DFT results

Task: estimate the r²SCAN result for Ag2 Ba1 P2 (I4/mmm).
Answer: ε_2^inter(0.5 eV) 12, ε_2^inter(0.75 eV) 10, ε_2^inter(1 eV) 8.9, ε_2^inter(1.25 eV) 8.5, ε_2^inter(1.5 eV) 11 and ε_2^inter(2 eV) 12

Task: estimate the r²SCAN result for V2MoSn (P4/mmm).
Answer: ε_2^inter(0.5 eV) 45, ε_2^inter(0.75 eV) 40, ε_2^inter(1 eV) 40, ε_2^inter(1.25 eV) 32, ε_2^inter(1.5 eV) 26 and ε_2^inter(2 eV) 30

Q: What does r²SCAN give for Ag1 Cu1 Ge2 Sr1 (I-4m2)?
A: The ε_2^inter(0.5 eV) is 22, the ε_2^inter(0.75 eV) is 18, the ε_2^inter(1 eV) is 11, the ε_2^inter(1.25 eV) is 9.0, the ε_2^inter(1.5 eV) is 7.7 and the ε_2^inter(2 eV) is 7.6.

Task: estimate the r²SCAN result for Co2 Si1 Sr1 (P63/mmc).
Answer: ε_2^inter(3 eV) 8.1 and ε_2^inter(5 eV) 4.7

Q: What does r²SCAN give for O2 Zr3 (R-3c)?
A: The ε_2^inter(0.5 eV) is 28, the ε_2^inter(0.75 eV) is 28, the ε_2^inter(1 eV) is 37, the ε_2^inter(1.25 eV) is 33, the ε_2^inter(1.5 eV) is 28 and the ε_2^inter(2 eV) is 18.

Q: What does r²SCAN give for Ag1 Ca1 Pd1 Sr1 (Amm2)?
A: The ε_2^inter(0.5 eV) is 26, the ε_2^inter(0.75 eV) is 19, the ε_2^inter(1 eV) is 16, the ε_2^inter(1.25 eV) is 19, the ε_2^inter(1.5 eV) is 19 and the ε_2^inter(2 eV) is 12.

Q: What does r²SCAN give for Fe6 Si1 (R-3m)?
A: The ε_2^inter(3 eV) is 14 and the ε_2^inter(5 eV) is 6.3.

Task: estimate the r²SCAN result for Fe5 Ti1 V4 (P4/mmm).
Answer: ε_2^inter(0.5 eV) 57, ε_2^inter(0.75 eV) 28, ε_2^inter(1 eV) 25, ε_2^inter(1.25 eV) 26, ε_2^inter(1.5 eV) 23 and ε_2^inter(2 eV) 17

Q: What does r2SCAN+rVV10 give for Ge4 Sb1 Te5 (Immm)?
A: The ε_2^inter(0.5 eV) is 100, the ε_2^inter(0.75 eV) is 70, the ε_2^inter(1 eV) is 63, the ε_2^inter(1.25 eV) is 112, the ε_2^inter(1.5 eV) is 84 and the ε_2^inter(2 eV) is 31.

Task: estimate the r²SCAN result for Co2 Sb1 Sc1 (Fm-3m).
Answer: ε_2^inter(3 eV) 17 and ε_2^inter(5 eV) 8.9

Task: estimate the r²SCAN result for Ni1 Pd1 Si2 Y1 (I-4m2).
Answer: ε_2^inter(0.5 eV) 45, ε_2^inter(0.75 eV) 42, ε_2^inter(1 eV) 28, ε_2^inter(1.25 eV) 16, ε_2^inter(1.5 eV) 13 and ε_2^inter(2 eV) 9.4

Q: What does r²SCAN give for MgPtZn (Imma)?
A: The ε_2^inter(3 eV) is 7.1 and the ε_2^inter(5 eV) is 6.9.

Task: estimate the r²SCAN result for La4Co2Ag (Cmcm).
Answer: ε_2^inter(3 eV) 13 and ε_2^inter(5 eV) 5.4

Q: What does r²SCAN give for TiAu4In (Pmmm)?
A: The ε_2^inter(0.5 eV) is 65, the ε_2^inter(0.75 eV) is 52, the ε_2^inter(1 eV) is 49, the ε_2^inter(1.25 eV) is 38, the ε_2^inter(1.5 eV) is 29 and the ε_2^inter(2 eV) is 21.

Q: What does r²SCAN give for L12 Ni3In?
A: The ε_2^inter(0.5 eV) is 45, the ε_2^inter(0.75 eV) is 85, the ε_2^inter(1 eV) is 61, the ε_2^inter(1.25 eV) is 49, the ε_2^inter(1.5 eV) is 30 and the ε_2^inter(2 eV) is 18.

Q: What does r²SCAN give for Ag1 Al2 Au3 (C2/m)?
A: The ε_2^inter(0.5 eV) is 98, the ε_2^inter(0.75 eV) is 69, the ε_2^inter(1 eV) is 50, the ε_2^inter(1.25 eV) is 35, the ε_2^inter(1.5 eV) is 29 and the ε_2^inter(2 eV) is 20.